Calculated properties

La₂CrAl₃ in P6₃/mmc, substitutional W impurity at the Cr site, 1 in 6
functional: PBEsol
substitution energy: 0.14 eV

Zr₂Ti₃CrN₆ in P1̄, substitutional Hf impurity at the Zr site, 1 in 4
functional: PBEsol+DMFT
long-time d-shell moment in the paramagnet (maximum over sites): 2.062 μB
largest equal-time local magnetic moment of any d shell: 2.547 μB

LaIr₂In₂ (100) in I4/mmm, 4.3 Å film
functional: PBEsol
work function Φ: 3.87 eV

Pd₄Au₅, (001) slab, about 12 Å thick ({100} on the underlying cubic axes)
functional: HSE12
electronic density of states near the Fermi level (within about 0.2 eV): 0.288 states/eV per atom